Calculated properties

| Crystal | Space group | Case | experiment | Functional | Remark | Result |
|---|---|---|---|---|---|---|
| MnFe6 | C2/m | +1% uniaxial strain along [010] | - | DFT (PBEsol) | not the ground state; doubtful | net magnetic moment μ 0.1 μ_B/atom |
| mercury(II) telluride | No. 136 | - | HgTe (F-43m): band gap = 0.0 eV (300 K) | HSE12 | - | calculated band gap 0.3 eV |
| BaCs2Te2 | No. 72 | - | - | DFT (PBEsol) | - | electron effective mass m* 0.31 m_e |
| Co10VTa5 | No. 71 | - | - | HSE06 hybrid DFT | - | calculated band gap 0.0 eV |
| ordered Rb0.5K0.5C | No. 25 | - | - | PET-OMAD-S (machine-learned potential) | - | energy per atom referenced to the Pmmn atomic arrangement 29.05 meV per atom |
| Mn2Ir3Ge | P63/mmc | - | - | DFT (PBEsol) | not the ground state | cell volume per atom 15 Å3/atom |
| Ni5CoO8 | No. 216 | - | - | DFT (PBEsol) | doubtful | cell volume per atom 9 Å3/atom |
| ordered Ba0.5Sr0.5TaO3 | No. 123 | - | - | optB86b-vdW | - | calculated band gap 0.0 eV |
| MnBiO4 | I41/amd | spins up-up-down-down | - | PBEsol+SOC | - | maximum spin magnetic moment on a single atom 1.602 μB; maximum on-site orbital magnetic moment (absolute value) 0.055 μB; E − E(FM start) 1.960 meV per Mn atom |
| ordered CdSe0.6Te0.4 | No. 166 | - | - | MACE-MPA-0 (machine-learned potential) | - | cell volume per atom 26 Å3/atom |
| Lu2AsSb | R-3m | - | - | SevenNet-l3i5 (machine-learned potential) | - | C44 53.44 GPa; Poisson's ratio (Hill) 0.290; longitudinal sound speed in the polycrystalline material 3.676 km s⁻¹; polycrystalline transverse sound velocity 2.000 km s⁻¹; Debye temperature derived from elastic moduli 224.8 K |
| RbAsBr4 | C2 | - | - | DSH | - | calculated smallest valence-to-conduction band gap at the same k-point 4.480 eV |